{"compound": "monoclinic GaZn3", "space_group": "P21/m, No. 11", "method": "r2SCAN", "states at the Fermi level [per eV per atom]": 0.24}
{"compound": "rhombohedral Y3La4CaTe8", "space_group": "R-3m, No. 166", "method": "r2SCAN+rVV10", "states at Fermi level with spin-orbit coupling [per eV per atom]": 0.57}